Task: estimate the DFT-r2SCAN result for tetragonal Sr2Au3ZnSn4 (space group P-4m2).
Answer: electrons per atom (filled shells, Au 5d) 9.7, band centre from the Fermi level (filled shells, Au 5d) -5.05 eV, electrons per atom (filled shells, Zn 3d) 10, band centre from the Fermi level (filled shells, Zn 3d) -7.57 eV, electrons per atom (filled shells, Sn 5s) 1.6 and band centre from the Fermi level (filled shells, Sn 5s) -7.46 eV

Q: What does r²SCAN+U give for MnAl2(PO4)2(OH)2·8H2O (space group P-1)?
A: The electrons per atom (filled shells, P 3p) is 1.1, the band centre from the valence band top (filled shells, P 3p) is -6.35 eV, the electrons per atom (filled shells, O 2p) is 5.1 and the band centre from the valence band top (filled shells, O 2p) is -4.65 eV.

Q: What does DFT-r2SCAN give for tetragonal YFe4As2 (space group P42/mnm)?
A: The electrons per atom (filled shells, Y 4d) is 2.4, the band centre from the Fermi level (filled shells, Y 4d) is -2.96 eV, the electrons per atom (filled shells, Fe 3d) is 6.7, the band centre from the Fermi level (filled shells, Fe 3d) is -2.86 eV, the electrons per atom (filled shells, As 4s) is 1.6 and the band centre from the Fermi level (filled shells, As 4s) is -12.45 eV.

Task: estimate the r²SCAN+rVV10 result for C5H9Cl5MoNO2 (space group P21).
Answer: electrons per atom (filled shells, N 2p) 3.6, band centre from the valence band top (filled shells, N 2p) -8.14 eV, electrons per atom (filled shells, H 1s) 0.6, band centre from the valence band top (filled shells, H 1s) -6.24 eV, electrons per atom (filled shells, Mo 4d) 3.9 and band centre from the valence band top (filled shells, Mo 4d) -4.27 eV

Task: estimate the DFT-r2SCAN result for trigonal LaYUO6 (space group P-31c).
Answer: electrons per atom (filled shells, La 5d) 1.0, band centre from the valence band top (filled shells, La 5d) -2.33 eV, electrons per atom (filled shells, La 4f) 0.2, band centre from the valence band top (filled shells, La 4f) -1.38 eV, electrons per atom (filled shells, Y 4d) 1.1 and band centre from the valence band top (filled shells, Y 4d) -2.21 eV

Task: estimate the r²SCAN+rVV10 result for orthorhombic RbCe2Se6 (space group Immm).
Answer: electrons per atom (filled shells, Rb 4p) 6.0, band centre from the Fermi level (filled shells, Rb 4p) -11.25 eV, electrons per atom (filled shells, Ce 5d) 2.0, electrons per atom (filled shells, Ce 4f) 1.0, band centre from the Fermi level (filled shells, Ce 4f) -0.82 eV and electrons per atom (filled shells, Se 4p) 4.4

Task: estimate the DFT-r2SCAN result for tetragonal Mn2NiRh5B2 (space group P4/mbm).
Answer: electrons per atom (filled shells, B 2p) 2.4 and band centre from the Fermi level (filled shells, B 2p) -4.82 eV

Task: estimate the DFT-r2SCAN result for tetragonal EuYRh2B2N2 (space group P4mm).
Answer: electrons per atom (filled shells, Rh 4d) 8.2, band centre from the Fermi level (filled shells, Rh 4d) -2.90 eV, electrons per atom (filled shells, B 2p) 2.0, band centre from the Fermi level (filled shells, B 2p) -4.71 eV, electrons per atom (filled shells, N 2p) 4.0 and band centre from the Fermi level (filled shells, N 2p) -4.10 eV

Task: estimate the r²SCAN+rVV10 result for trigonal C12H24Br8Fe3N24 (space group P-3).
Answer: electrons per atom (filled shells, H 1s) 0.6, band centre from the valence band top (filled shells, H 1s) -6.78 eV, electrons per atom (filled shells, Br 4p) 5.5 and band centre from the valence band top (filled shells, Br 4p) -2.55 eV

Q: What does DFT-r2SCAN give for hexagonal La3S5 (space group P63/mcm)?
A: The electrons per atom (filled shells, La 5d) is 1.7, the electrons per atom (filled shells, La 4f) is 0.2, the band centre from the Fermi level (filled shells, La 4f) is -2.17 eV, the electrons per atom (filled shells, S 3p) is 4.6 and the band centre from the Fermi level (filled shells, S 3p) is -2.72 eV.

Task: estimate the DFT-r2SCAN result for trigonal SrIn2GeSi (space group P3m1).
Answer: electrons per atom (filled shells, Ge 4p) 3.3, band centre from the Fermi level (filled shells, Ge 4p) -2.52 eV, electrons per atom (filled shells, Si 3p) 3.3 and band centre from the Fermi level (filled shells, Si 3p) -2.64 eV

Task: estimate the DFT-r2SCAN result for monoclinic LaRhGa11 (space group C2/m).
Answer: electrons per atom (filled shells, Ga 4s) 1.1, band centre from the Fermi level (filled shells, Ga 4s) -5.95 eV, electrons per atom (filled shells, Ga 4p) 1.9 and band centre from the Fermi level (filled shells, Ga 4p) -4.24 eV